Q: What does r²SCANh give for MgTe2Zn [Pmc2_1, no. 26] ((100) biaxial strain, ε = -2.4%)?
A: The calculated smallest valence-to-conduction band gap at the same k-point is 2.581 eV.